Calculated properties

Calculations on tetragonal Ir2Co4AlGa5 intermetallic (I4/mmm) with SevenNet-l3i5 (machine-learned potential) yield a VRH shear modulus G of 50.19 GPa, a VRH Young's modulus of 139.3 GPa, an ω_max(Γ) of the simulation cell of 318.8 cm⁻¹, a mixing energy relative to IrCo2Al3 and IrCo2Ga3 in the P4/mmm structure of 14.03 meV/atom, a Hill-averaged Poisson ratio of 0.388 and a longitudinal sound velocity v_l (polycrystalline) of 5.022 km s⁻¹.